[transition-state theory on rev-vdW-DF2//r2SCAN+rVV10] amorphous SiO₂ with 4.1×10¹⁴ OH/cm², reaction O-H* + RuO4 → O-RuO3(OH)* at a full inhibitor layer of trimethoxy(phenyl)silane (bound by SiPh(OMe)3 + H* → SiC8H11O2* + CH4O; 2.1 per nm²), in-plane cell area 1.45 nm², pressure of the gas 10 Pa (remark: not checked against measurements; one patch of a glass that a learned potential made; the slab has a lower form; with estimated vibrations): log10 of the rate constant of the reaction from the adsorbed state in s⁻¹ (250 °C) = -0.9
[transition-state theory on HSE06-D3(BJ)//r2SCAN+rVV10] a-Si₃N₄ with 4.3 NH₂/nm² and 4.3 NH/nm², reaction [C2H3O2]* + Mo(C6H6)2 → [C2H3O2]Mo(C6H6)* + C6H6 at a full inhibitor layer of acetic acid (bound by AcOH + NH2* → C2H3O2* + NH3; 4.3 per nm²), in-plane cell area 1.16 nm², pressure of the gas 10 Pa (remark: not checked against measurements; from a constrained structure, not a true saddle; its edge-sharing tetrahedra may be unusually reactive; one patch of a glass that a learned potential made; the slab has a lower form; the true top may be higher; with estimated vibrations): log10 of the rate constant of the reaction from the adsorbed state in s⁻¹ (250 °C) = 4.2